DFT results

atomic Si adsorbed on Ni-terminated δ-Ni2Si(100) (axes b < a < c) precovered with 13.4 Si per nm², slab area 1.05 × 10⁻¹⁴ cm² per cell by rev-vdW-DF2 → q_ads (Bader) 0.18 e, ΔWF on adsorption 0.02 eV, upper end of the adsorbate's harmonic vibrational spectrum 265 cm-1
amorphous phase of In-Ga-Zn-O with 2:3:1 cation stoichiometry, 12 O atoms (those within 4 Å of the defect) at an O vacancy (charge +2; the missing O was bonded to 2 Ga and 1 Zn; nearest metals Zn at 2.2 Å, In at 2.5 Å, Ga at 2.7 Å, Ga at 3.0 Å and Zn at 3.2 Å) by r2SCAN meta-GGA (remark: not checked against measurements; a learned potential made the glass; without the cell's charged background, about 0.2 eV higher per unit of positive charge) → initial-state ⟨EB(defect) − EB(no defect)⟩ for the O 1s level of the same atoms 0.11 eV